Q: What does rev-vdW-DF2 give for the TS for N hopping inward at the stepped Ru(10-15) face (between the most favorable site in the first 2.15 Å below the surface and the most favorable one 2.15–4.3 Å down, 1.0 N atoms/nm²)?
A: The Δz of N from the topmost clean-surface atoms (positive outward) is -4.57 Å, the closest nitrogen–ruthenium contact distance is 1.84 Å and the QTAIM charge of N is -0.93 e.

Q: What does rev-vdW-DF2 give for the transition state for diffusion of N into the Al-terminated γ-TiAl(110) surface (indices of the four-atom cell, 1.5 N atoms/nm², between its most stable site up to 2.15 Å deep and that 2.15 to 5 Å deep)?
A: The Δz of N from the topmost clean-surface atoms (positive outward) is -4.27 Å, the closest nitrogen–aluminum contact distance is 1.83 Å, the closest nitrogen–titanium contact distance is 1.88 Å and the QTAIM charge of N is -1.98 e.

Task: estimate the rev-vdW-DF2 result for the TS for N hopping inward at the stepped Rh(211) face (N coverage 1.4 atoms/nm², between the most stable surface site and the most stable subsurface site up to 2.15 Å deep).
Answer: Δz of N from the topmost clean-surface atoms (positive outward) -0.64 Å, closest nitrogen–rhodium contact distance 1.81 Å and QTAIM charge of N -0.72 e

Q: What does rev-vdW-DF2 give for interstitial N in the subsurface of Si-terminated TaSi2(10-12) (adsorbate density 4.9 N nm⁻² (5/cell), lowest-energy subsurface position of the weakest-bound atom for depths down to 2.15 Å, remaining adsorbates on the surface)?
A: The Δz of N from the topmost clean-surface atoms (positive outward) is -0.79 Å, the closest nitrogen–silicon contact distance is 1.82 Å, the closest nitrogen–tantalum contact distance is 2.01 Å, the r(N···N) to the closest other N in the layer is 2.70 Å and the QTAIM charge of N is -1.90 e.